DFT results

compound & case & theory & remark & adsorption energy E$_{ads}$ (negative = exothermic) [eV] \\
\hline
Ru(acac)3 adsorbed on hydroxylated monoclinic HfO2(-111), with 2.3 terminal OH and 2.3 bridging OH per nm² & coverage 0.57 per nm², intact & rev-vdW-DF2//r2SCAN+rVV10 & not checked against measurements; partly dissociated, with a bond stretched by over 18% & -1.68 \\